Simulation summary

Within PBEsol, the (001) surface of TiTaGe (I4/mmm) (21.2 Å film) is found to have a work function of 3.7 eV.

A Cd_In center (4-fold site) in a sheet of indium zinc sulfide (ZnIn2S4) (1 in every 8 substituted) was studied in PBEsol (remark: doubtful), where its work function equals 5.6 eV.

Within PBEsol, a (11-20) film of RbTeF6 (about 8 Å thick (on the ordered crystal's own axes)) is found to have a work function of 7.0 eV.

Within r2SCAN+SOC, the Sc2SnN (10-10) surface (P6_3/mmc) (14.1-Å-thick slab) is found to have a work function of 3.3 eV.

Within MVS, the Fe2Ir3Zn (1 1 0) surface (P4/mmm) (7.6-Å-thick slab) (remark: doubtful) is found to have a work function of 4.8 eV.

the rutile vanadium dioxide (0 0 1) surface (4.2-Å-thick slab) was studied in PBEsol, where its work function equals 4.8 eV. Measurements on VO2 (P21/c) find a work function of 4.81 eV.

The (101) surface of V4Ru4Ir5 (I4/m) (10.5 Å film) was studied in rev-vdW-DF2, where its work function equals 4.9 eV.

Within PBEsol, the (110) surface of TiMo3 (Fm-3m) (4.4 Å film) is found to have a work function of 4.6 eV.